According to r2SCAN+rVV10, dicalcium plumbide [Pnma] has an E_f of -0.71 eV atom⁻¹. As measured, it has a formation enthalpy of -51.5 kcal/mol (298 K).
According to r2SCAN+rVV10, InIr2NbS6 [R3] has an E_f of -0.58 eV atom⁻¹.